First-principles data

* Ge-doped GaAs (2.2×10¹³ cm⁻³) under +0.6% strain: effective-mass theory with HSE06 parameters and dopant level impurity binding energy 25.9 meV, rms radial extent 3.67 nm
* N-doped SiC (3×10¹³ cm⁻³) under +0.15% strain: effective-mass theory with HSE06 parameters and dopant level impurity binding energy 44.9 meV
* P-doped SiC (1×10¹⁶ cm⁻³) under +0.6% strain: effective-mass theory with HSE06 parameters and dopant level impurity binding energy 43.3 meV, rms radial extent 3.02 nm
* Cd-doped GaP (3×10¹⁶ cm⁻³) under +0.6% strain: VASP (PBEsol) impurity binding energy 57.5 meV, rms radial extent 2.03 nm, carrier freeze-out point 158 K
* Si with 1×10¹⁵ cm⁻³ Al at +0.35% strain: VASP (PBEsol) impurity binding energy 40.7 meV, rms radial extent 2.65 nm, carrier freeze-out point 76.5 K
* GaP with 1×10¹⁷ cm⁻³ Zn at +0.32% strain: VASP (r2SCAN) impurity binding energy 56.3 meV, rms radial extent 2.10 nm, carrier freeze-out point 185 K
* Si:P ([P] = 8.5×10¹⁴ cm⁻³): effective-mass theory with HSE06 parameters and dopant level impurity binding energy 36.1 meV, rms radial extent 3.14 nm
* +0.4%-strained Si with Ga doping of 8 × 10¹⁵ cm⁻³: VASP (PBEsol) impurity binding energy 41.7 meV, rms radial extent 2.59 nm, carrier freeze-out point 104 K
* silicon doped with 7×10¹³ cm⁻³ of boron at a strain of −0.6%: VASP (PBEsol) impurity binding energy 35.8 meV, rms radial extent 3.00 nm, carrier freeze-out point 50.8 K
* InP:Cd ([Cd] = 9×10¹⁴ cm⁻³, ε = +0.53%): effective-mass theory with HSE06 parameters and dopant level impurity binding energy 40.3 meV, rms radial extent 2.52 nm
* +0.6%-strained InP with Zn doping of 1×10¹⁵ cm⁻³: VASP (r2SCAN) impurity binding energy 38.0 meV, rms radial extent 2.64 nm
* Si with 1×10¹³ cm⁻³ As at +0.08% strain: VASP (r2SCAN) impurity binding energy 38.1 meV, rms radial extent 2.83 nm, carrier freeze-out point 41.3 K